According to DFT (r2SCAN), Ta$_4$O$_5$ (I4/m) has a crystallographic density D$_x$ of 13.48 g/cm³, a nearest-neighbor distance averaged over all atoms of 2.141 angstrom, an a of 6.826 angstrom, a cell length c of 4.248 angstrom and a d$_{avg}$ (O site to first-shell neighbours) of 2.199 angstrom.